First-principles data

Nd2MgGe2 (No. 127) | HSE06 (remark: 4f levels left out) | calculated energy gap 0.00 eV
MnPt2Zn (No. 139) | r²SCAN | minimum manganese–platinum bond distance d_min 2.69 Å | minimum platinum–zinc bond distance d_min 2.69 Å